Calculated properties

According to r2SCAN, DyRhH<sub>2</sub> in #123 has a shear modulus of 42 GPa and a Young's modulus of 113 GPa. According to r2SCAN, a dilute F solute in TiVC2 in R-3m has a heat of solution of F on C's site of -3.64 eV, a heat of solution of F on C's site at saturation of 0.58 eV and a change of volume by one atom of F on C's site of 5.0 Å³. At the HSE06 level, La<sub>8</sub>Ti<sub>8</sub>Sb<sub>7</sub>PO<sub>48</sub> in #149 shows a net moment of 0.00 μB per atom. According to r2SCAN, the (0001) surface of Sc5MgGa3 in P63/mcm has a work function of 3.01 eV.